Within r2SCAN meta-GGA, ordered Hf0.5Ti0.5Zn2 (space group F-43m) is found to have a calculated band gap including spin-orbit coupling of 0.00 eV. Within HSE06 hybrid DFT, SnTa3Se6 (space group P63/mcm) is found to have a calculated band gap including spin-orbit coupling of 0.00 eV. InOSc (space group R-3m) was studied in HSE06 hybrid DFT, where its calculated band gap including spin-orbit coupling equals 0.00 eV. NiPdPt4 (space group P4/mmm) was studied in r2SCAN meta-GGA, where its calculated band gap including spin-orbit coupling equals 0.00 eV.